1. surface-hydroxylated anatase TiO2(001) (4.7 OH_t/nm²), Cl atom (bonded to Si, and to Ti of the surface; one of 2 alike) of intact adsorbed SiHCl3, coverage 0.78 per nm²: r2SCAN+rVV10 (remark: the real surface's full reconstruction is left out) Cl–Si bond length 2.29 Å, adsorbate–substrate bond distance d(Cl–Ti) 2.51 Å, z coordinate relative to the highest non-hydrogen atom of the slab without adsorbate 0.8 Å
2. HfO2 (Pca21), Mg on Hf's site next to Ta on Hf's site, charge -2, spin 1/2, about C1 symmetry, nucleus: O with 3 Hf at 2.11 to 2.20 Å and 1 Ta at 2.24 Å, 2.24 Å from the atom with the most spin: r2SCAN on HSE06 geometries (remark: the electron may be partly the host's own; in a test radical the isotropic part was over 25% off the all-electron value) ¹⁷O isotropic hyperfine coupling constant -4.28 MHz, axial component of the ¹⁷O hyperfine tensor, (A∥ − A_iso)/2 -3.95 MHz
3. transition state 3 along the aqueous-phase H2O2 oxidation pathway of the Ga-P bond in cluster Ga(OH)2(H2O)-PH2, representing GaP, 1 further explicit water, etchant at 1 mol/L, multistep oxidation; at this point: P-O forms, Ga-P breaks, O-O breaks and H transfer: B3LYP-D4/C-PCM d(Ga–P) for the bond to the leaving group 2.889 Å, magnitude of the unstable-mode frequency 567 cm-1
4. amorphous-phase MgAl2O4, one H2O molecule, at one cell's lowest site, centred 2.03 Å from the nearest atom of the undisturbed glass, closest contact H to O 1.47 Å: rev-vdW-DF2 on r2SCAN+rVV10 geometries (remark: not checked against measurements; a learned potential made the glass; bonds of the glass change; for the intact gas, which may also react with the glass) E_sol (vs. free gas, < 0 if bound) -0.32 eV
5. clean AlN(10-10), surface Al atom (bonded to 3 N, and to O of the adsorbate; level with the adsorbate-free surface's top heavy atom; Al-N 1.78 to 1.91 Å, Al-adsorbate O 1.82 Å) beside intact adsorbed Mo(CO)6, coverage 1.08 per nm²: HSE06 ΔSCF on r2SCAN+rVV10 geometries (remark: its lab check passed, but had no case like this; its calibration, in a metal, may not carry over; a bond of the surface opens) Al 2p3/2 binding energy (referenced to the vacuum level of the adsorbate-free surface, calibrated to one measured line) 77.49 eV
6. surface-hydroxylated α-Al2O3(0001) with bridge-bonded OH at an areal density of 15.3 nm⁻², band of the O-H stretch of weakly hydrogen-bonded OH bonded to two Al (one mode per cell) at the reacting site after the step O-H* + MoOCl4 → O-MoOCl3* + HCl, 1.4 nm² cell: PBEsol (remark: not checked against measurements; the product may have lower forms; rough, from few k-points) total in-plane IR intensity per cell (both components added) 94 km/mol
7. Nd-substituted Pbca ZrO2 (antipolar orthorhombic), Nd/(all cations) = 6.25%, compensating O vacancy site fraction = 1.56%, clamped to the polar phase's (111) plane at +2% biaxial strain, in its own lowest orientation, one quasi-random Zr30Nd2O63 cell: r2SCAN+rVV10 Nd effective coordination number 6.7, mean bond distance of Nd to its bonded neighbours 2.376 Å, Zr effective coordination number 6.6, mean bond distance of Zr to its bonded neighbours 2.158 Å, O effective coordination number 3.4, mean bond distance of O to its bonded neighbours 2.163 Å
8. gaseous RhCp(CO)(thf), name: carbonyl(cyclopentadienyl)(tetrahydrofuran)rhodium: ωB97X-D3(BJ) shortest central atom–ligand distance d(Rh–C) 1.826 Å, maximum Rh–C distance (central atom to ligand) 2.312 Å, Rh–O interatomic distance (central atom to ligand) 2.157 Å, ∠(C–Rh–Cp_cent) 137 deg, θ(C–Rh–O) 94 deg, angle between the Rh–Cp centroid vector and the Rh–O bond 130 deg
9. magnesia (Fm-3m), Re-for-Mg substitution, net spin 3 μB at charge +2 and 2 μB at charge +1: HSE06 (remark: such barriers missed their lab check, and real ones can be far lower) ΔEb for e⁻ capture (Marcus), initial charge state +2 0.59 eV, classical activation energy for hole capture at charge +1, from the CC diagram 1.28 eV, nonradiative hole capture barrier in the Marcus approximation, charge state +1 before capture 1.21 eV
10. inward diffusion of H at the Si-terminated hexagonal MoSi2(10-11) surface, the most weakly bound atom of an adsorbed layer of 9.8 H atoms/nm² (7 per cell), with the others left on the surface, from its most stable site on the surface to that up to 2.15 Å deep, no tunneling: rev-vdW-DF2 + harmonic transition-state theory (remark: not checked against measurements) log10 k (k in s⁻¹) at 200 °C -0.9, log10 k (k in s⁻¹) at 300 °C 1.5, log10 k (k in s⁻¹) at 400 °C 3.2
11. F-terminated α-quartz SiO2(0001) (9.7 F/nm²), etch step (*O)SiF3 + HF(g) + NH3(g) → *OH + NH3(g) + SiF4(g) (HF breaking the last Si-O back bond, with NH3 as the proton's relay; once the site has reacted with 1 HF), 1.44 nm² cell: transition-state theory on r2SCAN+rVV10 (remark: this method missed its lab check on barriers; a barrierless path may exist; the products lie above the transition state) log₁₀ k, k in s⁻¹, for crossing the barrier from an intermediate at 25 °C 2.2, log₁₀ k, k in s⁻¹, for crossing the barrier from an intermediate at 250 °C 6.6, log₁₀ k, k in s⁻¹, for crossing the barrier from an intermediate at 600 °C 9.0
12. a-GaZnO (Ga:Zn = 2:1), Zn atom (bonded to 4 O; 3.87 Å from the defect) at an O vacancy (charge 0; the missing O was bonded to 2 Ga and 1 Zn; nearest metals Ga at 1.2 Å, Ga at 1.5 Å, Zn at 2.7 Å, Ga at 3.5 Å and Zn at 3.6 Å): r²SCAN (remark: such values missed their lab check; a learned potential made the glass; includes a lasting rearrangement of the glass) ⁶⁷Zn quadrupole coupling C_Q (eQV_zz/h) 27.5 MHz, EFG asymmetry parameter η 0.57
13. Hf–O scission reaction between H3PO4 and a water-solvated hafnium silicate cluster (Hf(OSiH3)2(OH)-OSiH3), 3 further explicit waters, etchant at 1 mol/L, a path on which the metal first binds the new group: ωB97M-V/SMD//B3LYP-D4 (remark: this method missed its lab check; the metal has fewer neighbors than in many solids, so may react far more easily than its film; the metal may hold too few waters; ωB97M-V's barriers on metals are below measured ones; forms with a further bridge, which can be much lower, were left out) Δ‡G at 25 °C (greatest increase from the reactants or any preceding local minimum) 57.0 kJ mol⁻¹, log₁₀(k_TST/s⁻¹) per bond (25 °C, [etchant] = 1 M) 2.8
14. homogeneous gas reaction in which NbHF4 and BH3 swap ligands to yield NbH2F3 and BH2F: collision-limit rate theory on CCSD(T)//ωB97X-D3(BJ) (remark: not checked against measurements; no saddle was found, and the real rate may be far lower) upper bound on log10(k∞/cm³ molecule⁻¹ s⁻¹) at 100 °C -12.2, upper bound on log10(k∞/cm³ molecule⁻¹ s⁻¹) at 200 °C -11.4, upper bound on log10(k∞/cm³ molecule⁻¹ s⁻¹) at 300 °C -10.9, upper bound on log10(k∞/cm³ molecule⁻¹ s⁻¹) at 400 °C -10.6
15. one-third dissociated H2S monolayer on zinc-blende ZnS(110) (one molecule per surface Zn, fragments SH and H), band of the bend of SH bonded to Si and Zn (mixed with the rock of CH3 bonded to Si; the higher in wavenumber of 2 such; one mode per cell) at the reacting site after the step S-H* + SiMe3(NMe2) → S-SiMe3* + HNMe2, 1.2 nm² cell: PBEsol (remark: not checked against measurements; the product may have lower forms) surface-normal component of the infrared intensity per cell 0.9 km/mol
16. SiO2 on the {0001} faces of 4H-SiC (structural model 3), Si atom (bonded to 2 O at 1.66 Å, 1 C at 1.89 Å and 1 Si at 2.50 Å; 1.4 Å from the defect's centre; 1.2 Å into the amorphous SiO2 from the interface at the C face (000-1) of 4H-SiC) at an O vacancy (charge 0; 1.7 Å into the amorphous SiO2 from the interface at the C face (000-1) of 4H-SiC) in a stack: HSE06 ΔSCF (remark: atoms' shifts narrowly missed their lab check; one small model of the interface; the frozen core made Si's shifts 12% too large in test molecules) Si 2p binding energy shift with respect to the same atom without the defect -0.60 eV